HfNb$_3$C$_4$ (No. 221), Br as a dilute alloying solute / DFT-r2SCAN / ΔH$_{sol}$(Br on C site) 2.79 eV / heat of solution of bromine on the carbon sublattice at the solubility limit 4.23 eV / volume change per Br atom substituting for C 17.9 Å^3
HfNb5C6 (C2/m), dilute Br solute / DFT-r2SCAN / ΔH$_{sol}$(Br on C site) 3.75 eV / heat of solution of bromine on the carbon sublattice at the solubility limit 5.19 eV / volume change per Br atom substituting for C 16.7 Å^3
Zr$_2$GaC MAX phase, Br as a dilute alloying solute / DFT-r2SCAN / ΔH$_{sol}$(Br on C site) 1.29 eV / heat of solution of bromine on the carbon sublattice at the solubility limit 3.59 eV / volume change per Br atom substituting for C 11.7 Å^3